Simulation summary

According to GGA-PBEsol, (Be, Ge)-codoped w-AlN with Be on 8.33% and Ge on 8.33% of cation sites (zero pressure, one Al40Be4Ge4N48 SQS) (remark: the same calculation in r2SCAN+rVV10 missed its lab check) has an in-plane optical dielectric constant (perpendicular to c) of 4.71 and an ion-clamped dielectric constant parallel to c of 4.97.
According to r²SCAN, wurtzite GaN with Sc on 50% of the cation sites ((0001) film at 0% biaxial strain, one quasi-random Ga24Sc24N48 cell) (remark: the same calculation in r2SCAN+rVV10 missed its lab check) has an in-plane optical dielectric constant (perpendicular to c) of 5.86 and an ion-clamped dielectric constant parallel to c of 6.10.
According to r²SCAN, w-ZnO with 4.17% Ge and 4.17% compensating vacancies on the cation sublattice (zero pressure, one Zn44Ge2O48 SQS) (remark: the same calculation in r2SCAN+rVV10 missed its lab check) has an in-plane optical dielectric constant (perpendicular to c) of 4.21 and an ion-clamped dielectric constant parallel to c of 4.27.
According to LDA, (Mg, Ti)-codoped w-AlN with Mg on 8.33% and Ti on 8.33% of cation sites ((0001) film, 0% biaxial strain, one Al40Mg4Ti4N48 SQS) (remark: the same calculation in r2SCAN+rVV10 missed its lab check) has an in-plane optical dielectric constant (perpendicular to c) of 4.91 and an ion-clamped dielectric constant parallel to c of 5.29.